When Al3Ru2 in I4/mmm is calculated with r²SCAN, the average Bader charge of Ru is -2.96 e and the average Bader charge of Al is 1.98 e.